{"compound": "aqueous-phase reaction of HF and CH3COOH with the silicon cluster model Si(SiH3)F2-SiH3 that breaks the Si–Si bond", "system": "3 further explicit waters, etchant at 1 mol/L, its parts already together, an alternative to the lowest path found, associative path", "method": "r²SCAN-D4/SMD//B3LYP-D4", "remark": "this method missed its lab check", "largest free energy barrier at 25 °C measured from the reactants or any preceding minimum [kJ/mol]": 72.9}
{"compound": "InGaZnO4 (amorphous, low density, 4.75 g/cm³)", "system": "14 O atoms (those within 4 Å of the defect) at interstitial H (charge -1; as H on metal; nearest metals In at 1.8 Å, Ga at 2.8 Å, In at 3.1 Å, In at 3.1 Å and Zn at 3.2 Å)", "method": "r²SCAN", "remark": "not checked against measurements; a learned potential made the glass; usually not the lowest form at this charge; without the cell's charged background, about 0.2 eV higher per unit of positive charge", "mean O 1s binding energy shift in the initial-state approximation, relative to the same atoms without the defect [eV]": -0.21}